| compound | space group | system | functional | remark | formation energy with Fermi level in mid gap [eV] |
|---|---|---|---|---|---|
| orthorhombic PtSnSe | Pca21, no. 29 | P_Se, at the allowed chemical potentials that minimize its formation energy | r²SCAN with HSE06 band edges | - | 0.88 |
| huntite (CaMg3(CO3)4) | - | V_O, Wyckoff position 18f (0.01, 0.21, 0.18), at the chemical potential limit most favorable to the defect | r²SCAN with HSE06 band edges | further charges may be stable | 2.48 |
| monoclinic Hf3SnO8 | P2, no. 3 | O_i, at the allowed chemical potentials that minimize its formation energy | r²SCAN with HSE06 band edges | - | 2.58 |
| Ge2S3 | Pnma | Br on S's site, site 4c at 0.18 0.25 -0.0, in the growth that favours it most | r²SCAN+rVV10 with HSE06 band edges | further charges may be stable | 0.41 |